First-principles data

[HSE06 on r²SCAN geometries] a-InGaZnO4 (cooling rate 270 K/ps), O atom (bonded to 2 Ga and 1 Zn; 3.24 Å from the defect) at an O vacancy holding one H (charge -1; as H on metal; the missing O was bonded to 2 In and 1 Ga; nearest metals Zn at 1.7 Å, In at 2.0 Å, In at 2.5 Å, Zn at 3.0 Å and Ga at 3.5 Å) (remark: such values missed their lab check; a learned potential made the glass; it may ionize in a larger cell; metals trap two of the electrons, and in HSE06 such forms are almost never as stable as charge +1): quadrupole coupling C_Q of ¹⁷O = 5.58 MHz